First-principles data

According to transition-state theory on optB88-vdW//r2SCAN+rVV10 (no better than guessing on published processes), the initial uptake of tetrakis(dimethylamido)hafnium after the inhibitor pivalic acid (100 Pa; a full layer wherever it stays) on bare Cu(111) vs. a-SiO2 (4.1 OH/nm²) (at 10 Pa precursor) (remark: r2SCAN+rVV10 missed its lab check on sticking probabilities; first steps on ideal surfaces, not a film's selectivity; one patch of a glass that a learned potential made; the slab has a lower form; this approach missed its lab check on selectivity; uptake on Cu(111) is rough; uptake on SiO2 may be too high) has a log10 of the uptake rate ratio of Cu(111) to SiO2 at 250 °C of -12.0.